crystal	symmetry	functional	ħω_p [eV]	root-mean-square Fermi velocity [×10⁵ m/s]	ρλ [×10⁻¹⁶ Ω m²]	plasma frequency along the direction where it is lowest [eV]	maximum Drude plasma frequency [eV]	ρλ product along the best axis [×10⁻¹⁶ Ω m²]
Pd8Ag2Bi	C2/m	DFT-r2SCAN	3.70	4.58	18.3	3.18	4.08	15.5
CrW4V4	I4/mmm	DFT-r2SCAN	6.22	5.24	7.53	5.97	6.69	6.44
Hf6ON2	P-31m	DFT-r2SCAN	2.59	2.45	19.8	2.50	2.63	19.7
Cs2BaTlSb2	Pmc21	r2SCAN+rVV10	1.96	5.41	79.5	0.36	3.32	28.4